Simulation summary

crystal & case & functional & remark & result \\
\hline
an isolated pair of neutral F atoms & lowest electronic state found, classical scattering by the repulsive part of the potential, by centre-of-mass energy & scalar-relativistic MP2 & not checked against measurements; less sure, as one determinant describes the pair poorly & σ$_{m}$ at 300 eV 0.804 Å²; σ$_{m}$ at 1000 eV 0.354 Å²; σ$_{m}$ at 3000 eV 0.128 Å² \\
isolated neutral N–Ca diatomic system & energies in the center-of-mass system, classical scattering by the repulsive branch of the lowest state identified & scalar-relativistic MP2 & not checked against measurements; less sure, as one determinant describes the pair poorly; the basis may hold a barely bound electron too tightly & σ$_{m}$ at 300 eV 1.17 Å²; σ$_{m}$ at 1000 eV 0.512 Å²; σ$_{m}$ at 3000 eV 0.202 Å² \\
isolated neutral O–Ba diatomic system & energies in the center-of-mass system, classical scattering by the repulsive branch of the lowest state identified & scalar-relativistic r²SCAN & not checked against measurements & σ$_{m}$ at 100 eV 3.09 Å²; σ$_{m}$ at 300 eV 1.92 Å²; σ$_{m}$ at 1000 eV 0.936 Å²; σ$_{m}$ at 3000 eV 0.430 Å² \\
isolated neutral Mg–Ir diatomic system & energies in the center-of-mass system, classical scattering by the repulsive branch of the lowest state identified & scalar-relativistic Hartree-Fock & not checked against measurements & σ$_{m}$ at 100 eV 3.81 Å²; σ$_{m}$ at 300 eV 2.32 Å²; σ$_{m}$ at 1000 eV 1.19 Å²; σ$_{m}$ at 3000 eV 0.600 Å² \\
isolated neutral Mn–Pb diatomic system & energies in the center-of-mass system, classical scattering by the repulsive branch of the lowest state identified & scalar-relativistic Hartree-Fock & not checked against measurements & σ$_{m}$ at 100 eV 5.08 Å²; σ$_{m}$ at 300 eV 3.09 Å²; σ$_{m}$ at 1000 eV 1.66 Å²; σ$_{m}$ at 3000 eV 0.908 Å² \\
isolated neutral Ba–Ta diatomic system & energies in the center-of-mass system, classical scattering by the repulsive branch of the lowest state identified & scalar-relativistic ωB97M-V & not checked against measurements & σ$_{m}$ at 100 eV 5.83 Å²; σ$_{m}$ at 300 eV 3.77 Å²; σ$_{m}$ at 1000 eV 2.15 Å²; σ$_{m}$ at 3000 eV 1.21 Å² \\
isolated neutral Si–Ti diatomic system & energies in the center-of-mass system, classical scattering by the repulsive branch of the lowest state identified & scalar-relativistic CCSD(T) & not checked against measurements; a point of its curve is missing; less sure, as one determinant describes the pair poorly & σ$_{m}$ at 100 eV 3.18 Å²; σ$_{m}$ at 300 eV 1.84 Å²; σ$_{m}$ at 1000 eV 0.808 Å²; σ$_{m}$ at 3000 eV 0.359 Å² \\
isolated neutral O–Rb diatomic system & energies in the center-of-mass system, classical scattering by the repulsive branch of the lowest state identified & scalar-relativistic PBE0 & not checked against measurements & σ$_{m}$ at 100 eV 2.62 Å²; σ$_{m}$ at 300 eV 1.59 Å²; σ$_{m}$ at 1000 eV 0.756 Å²; σ$_{m}$ at 3000 eV 0.335 Å² \\
isolated neutral Cl–Os diatomic system & energies in the center-of-mass system, classical scattering by the repulsive branch of the lowest state identified & scalar-relativistic r²SCAN & not checked against measurements & σ$_{m}$ at 100 eV 4.04 Å²; σ$_{m}$ at 300 eV 2.57 Å²; σ$_{m}$ at 1000 eV 1.40 Å²; σ$_{m}$ at 3000 eV 0.719 Å² \\
isolated neutral Ni–Ba diatomic system & energies in the center-of-mass system, classical scattering by the repulsive branch of the lowest state identified & scalar-relativistic LDA & not checked against measurements & σ$_{m}$ at 100 eV 4.11 Å²; σ$_{m}$ at 300 eV 2.71 Å²; σ$_{m}$ at 1000 eV 1.56 Å²; σ$_{m}$ at 3000 eV 0.828 Å² \\
isolated neutral Br–Hf diatomic system & energies in the center-of-mass system, classical scattering by the repulsive branch of the lowest state identified & scalar-relativistic ωB97M-V & not checked against measurements & σ$_{m}$ at 100 eV 4.96 Å²; σ$_{m}$ at 300 eV 3.12 Å²; σ$_{m}$ at 1000 eV 1.74 Å²; σ$_{m}$ at 3000 eV 0.969 Å² \\
isolated neutral Ga–Pd diatomic system & energies in the center-of-mass system, classical scattering by the repulsive branch of the lowest state identified & scalar-relativistic PBE0 & not checked against measurements & σ$_{m}$ at 100 eV 4.32 Å²; σ$_{m}$ at 300 eV 2.76 Å²; σ$_{m}$ at 1000 eV 1.49 Å²; σ$_{m}$ at 3000 eV 0.805 Å² \\
an isolated pair of neutral Pd and Ta atoms & lowest electronic state found, classical scattering by the repulsive part of the potential, by centre-of-mass energy & scalar-relativistic ωB97M-V & not checked against measurements & σ$_{m}$ at 100 eV 4.87 Å²; σ$_{m}$ at 300 eV 3.27 Å²; σ$_{m}$ at 1000 eV 1.95 Å²; σ$_{m}$ at 3000 eV 1.11 Å² \\
an isolated pair of neutral Cr and Tl atoms & lowest electronic state found, classical scattering by the repulsive part of the potential, by centre-of-mass energy & scalar-relativistic Hartree-Fock & not checked against measurements & σ$_{m}$ at 100 eV 4.92 Å²; σ$_{m}$ at 300 eV 2.99 Å²; σ$_{m}$ at 1000 eV 1.63 Å²; σ$_{m}$ at 3000 eV 0.888 Å² \\
isolated neutral Al–Re diatomic system & energies in the center-of-mass system, classical scattering by the repulsive branch of the lowest state identified & scalar-relativistic CCSD(T) & not checked against measurements & σ$_{m}$ at 100 eV 3.93 Å² \\
an isolated pair of neutral Mo and Au atoms & lowest electronic state found, classical scattering by the repulsive part of the potential, by centre-of-mass energy & scalar-relativistic Hartree-Fock & not checked against measurements & σ$_{m}$ at 100 eV 5.30 Å²; σ$_{m}$ at 300 eV 3.43 Å²; σ$_{m}$ at 1000 eV 2.02 Å²; σ$_{m}$ at 3000 eV 1.13 Å² \\
isolated neutral Ar–Cu diatomic system & energies in the center-of-mass system, classical scattering by the repulsive branch of the lowest state identified & scalar-relativistic Hartree-Fock & not checked against measurements & σ$_{m}$ at 100 eV 3.18 Å²; σ$_{m}$ at 300 eV 1.86 Å²; σ$_{m}$ at 1000 eV 0.988 Å²; σ$_{m}$ at 3000 eV 0.476 Å² \\
isolated neutral Mg–Cl diatomic system & energies in the center-of-mass system, classical scattering by the repulsive branch of the lowest state identified & scalar-relativistic Hartree-Fock & not checked against measurements & σ$_{m}$ at 100 eV 2.91 Å²; σ$_{m}$ at 300 eV 1.50 Å²; σ$_{m}$ at 1000 eV 0.689 Å²; σ$_{m}$ at 3000 eV 0.276 Å² \\
isolated neutral Si–Sc diatomic system & energies in the center-of-mass system, classical scattering by the repulsive branch of the lowest state identified & scalar-relativistic CCSD(T) & not checked against measurements & σ$_{m}$ at 100 eV 3.26 Å²; σ$_{m}$ at 300 eV 1.85 Å²; σ$_{m}$ at 1000 eV 0.800 Å²; σ$_{m}$ at 3000 eV 0.352 Å² \\
isolated neutral Ir–Bi diatomic system & energies in the center-of-mass system, classical scattering by the repulsive branch of the lowest state identified & scalar-relativistic MP2 & not checked against measurements; far from CCSD(T), as second order isn't enough & σ$_{m}$ at 100 eV 6.10 Å²; σ$_{m}$ at 300 eV 4.10 Å² \\
isolated neutral N–As diatomic system & energies in the center-of-mass system, classical scattering by the repulsive branch of the lowest state identified & scalar-relativistic Hartree-Fock & not checked against measurements & σ$_{m}$ at 100 eV 2.46 Å²; σ$_{m}$ at 300 eV 1.37 Å²; σ$_{m}$ at 1000 eV 0.630 Å²; σ$_{m}$ at 3000 eV 0.276 Å² \\
an isolated pair of neutral Ga and Ru atoms & lowest electronic state found, classical scattering by the repulsive part of the potential, by centre-of-mass energy & scalar-relativistic CCSD(T) & not checked against measurements; less sure, as one determinant describes the pair poorly & σ$_{m}$ at 100 eV 4.23 Å² \\
isolated neutral N–Tc diatomic system & energies in the center-of-mass system, classical scattering by the repulsive branch of the lowest state identified & scalar-relativistic PBE0 & not checked against measurements & σ$_{m}$ at 100 eV 2.38 Å²; σ$_{m}$ at 300 eV 1.50 Å²; σ$_{m}$ at 1000 eV 0.744 Å²; σ$_{m}$ at 3000 eV 0.332 Å² \\
isolated neutral Cu–Mo diatomic system & energies in the center-of-mass system, classical scattering by the repulsive branch of the lowest state identified & scalar-relativistic ωB97M-V & not checked against measurements & σ$_{m}$ at 100 eV 3.90 Å²; σ$_{m}$ at 300 eV 2.45 Å²; σ$_{m}$ at 1000 eV 1.38 Å²; σ$_{m}$ at 3000 eV 0.749 Å² \\